Simulation summary

Compound  Symmetry  Functional  Remark  Enthalpy of mixing ΔH_mix from the P4/nmm end members ScTiSi and ScTiGe [meV/atom]
tetragonal Sc4Ti4SiGe3  No. 107  MS-PBEl  doubtful: it includes the strain energy of another functional's geometry  0.116